DFT results

Crystal, System, Functional, Remark, Result
the reaction CH3CHCH* → CH2CHCH* + H* on Rh(100), -, harmonic transition-state theory on optB88-vdW//rev-vdW-DF2, the same calculation in rev-vdW-DF2 missed its lab check on barriers, "decadic logarithm of the forward rate coefficient in s⁻¹ at 200 °C 9.9; decadic logarithm of the forward rate coefficient in s⁻¹ at 300 °C 10.4; decadic logarithm of the forward rate coefficient in s⁻¹ at 400 °C 10.7; log10 of the reverse rate constant in s⁻¹ at 300 °C, per site at unit coverages 6.9"
the reaction CH2C(C)C(C)CH2* → CH2C(C)CC* + CH2* on Al/Ru-terminated RuAl(110), -, harmonic transition-state theory on RPBE//rev-vdW-DF2, -, "decadic logarithm of the forward rate coefficient in s⁻¹ at 200 °C -1.3; decadic logarithm of the forward rate coefficient in s⁻¹ at 300 °C 1.3; decadic logarithm of the forward rate coefficient in s⁻¹ at 400 °C 3.1; log10 of the reverse rate constant in s⁻¹ at 300 °C, per site at unit coverages 4.3"
the reaction AlH3(N(CH3)3)* → AlH3* + N(CH3)3* on Al-terminated θ-CuAl2(001) precovered with 1.1 hfac per nm², "1.83 nm² cell, hfac: hexafluoroacetylacetonate", harmonic transition-state theory on RPBE//rev-vdW-DF2, "the saddle has no imaginary mode on a rigid slab; may be too fast, as any rise to the separated fragments isn't counted", "decadic logarithm of the forward rate coefficient in s⁻¹ at 200 °C 3.5; decadic logarithm of the forward rate coefficient in s⁻¹ at 300 °C 5.2; decadic logarithm of the forward rate coefficient in s⁻¹ at 400 °C 6.5; log10 of the reactive sticking coefficient at 300 °C, neglecting site blocking by the layer -4.6"
formation of 2 NH2* from N2H4* on Mo(321) at a precoverage of 1.2 C6H6 nm⁻², surface cell area 1.67 nm², harmonic transition-state theory on RPBE//rev-vdW-DF2, no saddle was found on the path, "decadic logarithm of the forward rate coefficient in s⁻¹ at 200 °C 12.1; decadic logarithm of the forward rate coefficient in s⁻¹ at 300 °C 12.3; decadic logarithm of the forward rate coefficient in s⁻¹ at 400 °C 12.5; log10 of the reverse rate constant in s⁻¹ at 300 °C, per site at unit coverages -19.6"